First-principles data

cubic SiC (F-43m, No. 216), V substituting for Si at an undissociated screw dislocation, Burgers vector 1/2⟨110⟩, line along ⟨110⟩, core structure: glide set, reconstructed with a double period, one defect per 12.3 Å of line; HSE06 on r2SCAN geometries (remark: not checked against measurements); most stable charge state at the dislocation core with the Fermi level at mid-gap: 0.00 e; ground-state charge of the defect in bulk material away from the dislocation, EF at the middle of the band gap: 1 e; (+1/0) transition level above the bulk valence band maximum for the defect at the dislocation core: 0.84 eV; (0/-1) transition level above the bulk valence band maximum for the defect at the dislocation core: 1.87 eV; charge transition level ε(+1/0) in the bulk, relative to the VBM: 1.16 eV; charge transition level ε(0/-1) in the bulk, relative to the VBM: 2.08 eV
an extra Ag atom in amorphous Si4O5N2, Fermi level at mid-gap; r2SCAN (remark: not checked against measurements; a learned potential made the glass; charge or spin leaves the guest in some cells); stable charge state q: 0.00 e
interstitially incorporated K in amorphous SnO2, EF halfway between the valence and conduction band edges; HSE06 on r2SCAN geometries (remark: not checked against measurements; a learned potential made the glass); stable charge state q: 1 e
cubic GaAs (F-43m, No. 216), Zn_i at the As-terminated core of the Lomer dislocation, Burgers vector 1/2⟨110⟩, line along ⟨110⟩, glide plane (001), core structure: 5/7 ring, one defect per 16.0 Å of line; HSE06 on r2SCAN geometries (remark: not checked against measurements; the crystal between the cell's cores is strongly sheared); most stable charge state at the dislocation core with the Fermi level 47% of the way up the gap: 0.00 e; ground-state charge of the defect in bulk material away from the dislocation, Fermi level 47% of the gap above the valence band edge: 2 e; charge transition level ε(+2/0) in the bulk, relative to the VBM: 0.78 eV
cubic C (Fd-3m, No. 227), V_C at the interstitial-type Frank partial, Burgers vector 1/3⟨111⟩, line along ⟨110⟩, fault plane (111), core structure: 5/7 ring, with every atom fourfold, one defect per 10.1 Å of line; HSE06 on r2SCAN geometries (remark: not checked against measurements); most stable charge state at the dislocation core with the Fermi level at mid-gap: 0.00 e; ground-state charge of the defect in bulk material away from the dislocation, EF at the middle of the band gap: -1 e; (0/-1) transition level above the bulk valence band maximum for the defect at the dislocation core: 3.62 eV; charge transition level ε(+2/+1) in the bulk, relative to the VBM: 0.24 eV; charge transition level ε(+1/0) in the bulk, relative to the VBM: 0.75 eV; charge transition level ε(0/-1) in the bulk, relative to the VBM: 2.27 eV
an extra Ir atom in amorphous sp²-bonded BN, Fermi level at mid-gap; DD-PBE0 on r2SCAN geometries (remark: not checked against measurements; the glass is a bond-switching model; no lower charge was tried; the guest binds to a flaw of the glass in some cells); stable charge state q: 0.00 e
cubic Si (Fd-3m, No. 227), Hf_i at the undissociated 60° dislocation core, Burgers vector 1/2⟨110⟩, line along ⟨110⟩, glide plane (111), core structure: glide set, with a 5/7 ring and its core atoms paired along the line, one defect per 15.4 Å of line; HSE06 on r2SCAN geometries (remark: not checked against measurements); most stable charge state at the dislocation core with the Fermi level at mid-gap: 1 e; ground-state charge of the defect in bulk material away from the dislocation, EF at the middle of the band gap: 1 e; (+1/0) transition level above the bulk valence band maximum for the defect at the dislocation core: 0.61 eV; charge transition level ε(+3/+2) in the bulk, relative to the VBM: 0.07 eV; charge transition level ε(+2/+1) in the bulk, relative to the VBM: 0.25 eV; charge transition level ε(+1/0) in the bulk, relative to the VBM: 0.95 eV
additional Sb atom in phosphosilicate glass (PSG) containing one P atom for every eight Si atoms, EF halfway between the valence and conduction band edges; r2SCAN+rVV10 on r2SCAN geometries (remark: not checked against measurements; the glass is a bond-switching model); stable charge state q: 0.00 e